First-principles data

formula & space group & theory & remark & result & lab value \\
\hline
K2VCl4F2 & C2/m & r²SCAN+rVV10 & - & maximum magnetic moment on an individual atom 0.73 μB; magnetization 0.00 T; E(lowest non-FM order) − E(FM) -2 meV per magnetic atom & - \\
Bi$_{2}$GdO$_{4}$Cl & P4/mmm & PBE & - & maximum magnetic moment on an individual atom 6.83 μB; magnetization 0.00 T; E(lowest non-FM order) − E(FM) -1 meV per magnetic atom & - \\
FeCo$_{3}$O$_{4}$ & I222 & r²SCAN+U & - & maximum magnetic moment on an individual atom 3.28 μB; magnetization 0.00 T; E(lowest non-FM order) − E(FM) -100 meV per magnetic atom & - \\
Mn$_{3}$K$_{2}$S$_{4}$ & Pccm & r²SCAN+rVV10 & the magnetic order is undecided & maximum magnetic moment on an individual atom 3.87 μB; magnetization 0.02 T; magnitude of the spin polarization at the Fermi level 26 %; E(lowest non-FM order) − E(FM) -277 meV per magnetic atom & - \\
U$_{10}$C$_{2}$S$_{3}$ & P$\bar{3}$m1 & r2SCAN & the magnetic order is undecided & maximum magnetic moment on an individual atom 0.19 μB; magnetization 0.05 T; magnitude of the spin polarization at the Fermi level 5 %; E(lowest non-FM order) − E(FM) 1 meV per magnetic atom & - \\
RuMgO$_{4}$ & I4$_{1}$md & r2SCAN & the magnetic order is undecided & maximum magnetic moment on an individual atom 0.90 μB; magnetization 0.36 T; magnitude of the spin polarization at the Fermi level 100 %; E(lowest non-FM order) − E(FM) 0.3 meV per magnetic atom & - \\
LiMn$_{6}$Ge$_{4}$Bi$_{2}$ & Amm2 & r2SCAN & - & maximum magnetic moment on an individual atom 3.56 μB; magnetization 0.00 T; magnitude of the spin polarization at the Fermi level 0.0 %; E(lowest non-FM order) − E(FM) -14.1 meV per magnetic atom & - \\
tetragonal CeCoIn₅ & P4/mmm, #123 & r2SCAN & - & maximum magnetic moment on an individual atom 1.06 μB; magnetization 0.00 T; magnitude of the spin polarization at the Fermi level 0.0 % & - \\
Mg2NiF7 & P-1 & r²SCAN+U & the magnetic order is undecided & maximum magnetic moment on an individual atom 2.21 μB; magnetization 0.00 T; E(lowest non-FM order) − E(FM) 0.0 meV per magnetic atom & - \\
VS$_{2}$Br$_{2}$ & C2/m & r²SCAN+rVV10 & - & maximum magnetic moment on an individual atom 1.26 μB; magnetization 0.10 T & - \\
MnS2 & Pnnm & r²SCAN+rVV10 & - & maximum magnetic moment on an individual atom 4.21 μB; magnetization 0.00 T; magnitude of the spin polarization at the Fermi level 0.0 %; E(lowest non-FM order) − E(FM) -140 meV per magnetic atom & MnS2 (Pa-3): ordered moment 5 μB (for Mn, 4.2 K) \\
Sr2ReTcO6 & P21/c & r2SCAN & - & maximum magnetic moment on an individual atom 1.42 μB; magnetization 0.00 T & - \\
MnLa$_{3}$AsO$_{3}$Te & P4/nmm & r2SCAN & - & maximum magnetic moment on an individual atom 3.91 μB; magnetization 0.00 T; E(lowest non-FM order) − E(FM) -477 meV per magnetic atom & - \\
BaGd2O4 & Cmcm & PBE & - & maximum magnetic moment on an individual atom 6.77 μB; magnetization 0.00 T; E(lowest non-FM order) − E(FM) -6 meV per magnetic atom & - \\
Mn$_{2}$Cu$_{2}$GeS$_{5}$ & C2 & r2SCAN & - & maximum magnetic moment on an individual atom 4.03 μB; magnetization 0.00 T; E(lowest non-FM order) − E(FM) -102 meV per magnetic atom & - \\
GaRhTi & P6$_{3}$/mmc & r2SCAN & - & maximum magnetic moment on an individual atom 0.08 μB; magnetization 0.03 T; magnitude of the spin polarization at the Fermi level 9 %; E(lowest non-FM order) − E(FM) 1 meV per magnetic atom & - \\
CdPt$_{4}$Gd & F$\bar{4}$3m & r2SCAN & the magnetic order is undecided & maximum magnetic moment on an individual atom 7.04 μB; magnetization 0.00 T; magnitude of the spin polarization at the Fermi level 0.0 %; E(lowest non-FM order) − E(FM) -2 meV per magnetic atom & - \\
Ti$_{2}$Zr & P6/mmm & r2SCAN & - & maximum magnetic moment on an individual atom 0.13 μB; magnitude of the spin polarization at the Fermi level 2 % & - \\
Al$_{8}$Fe$_{9}$Y$_{2}$ & R$\bar{3}$m & r2SCAN & - & maximum magnetic moment on an individual atom 2.66 μB; magnetization 0.80 T; magnitude of the spin polarization at the Fermi level 38 %; E(lowest non-FM order) − E(FM) 50 meV per magnetic atom & - \\
Ti4Fe3 & P6/mmm & PBE & - & maximum magnetic moment on an individual atom 1.44 μB; magnetization 0.00 T; magnitude of the spin polarization at the Fermi level 0.0 %; E(lowest non-FM order) − E(FM) -2 meV per magnetic atom & - \\
CrCl & Fm$\bar{3}$m & r²SCAN+U & - & maximum magnetic moment on an individual atom 4.22 μB; magnetization 0.00 T; magnitude of the spin polarization at the Fermi level 0.0 %; E(lowest non-FM order) − E(FM) -59 meV per magnetic atom & - \\
Cu$_{3}$Te$_{2}$O$_{6}$Br$_{2}$ & C2/m & r²SCAN+rVV10 & - & maximum magnetic moment on an individual atom 0.62 μB; magnetization 0.00 T & - \\
Ni$_{3}$Cd$_{2}$F$_{15}$ & R3 & r²SCAN+U & - & maximum magnetic moment on an individual atom 2.15 μB; magnetization 0.14 T & - \\
VTa$_{3}$C$_{4}$ & I4/mmm & r2SCAN & - & maximum magnetic moment on an individual atom 1.16 μB; magnetization 0.00 T; magnitude of the spin polarization at the Fermi level 0.0 %; E(lowest non-FM order) − E(FM) -102 meV per magnetic atom & - \\